Calculated properties

Ru at the Σ5 (210)/[001] symmetric tilt GB in body-centred cubic Mo, substituting on the most compressed Mo site, one solute atom per 0.89 nm²
functional: r2SCAN
remark: this method missed its lab check
energy of the segregated solute minus that of the solute on a substitutional site in bulk Mo: -0.74 eV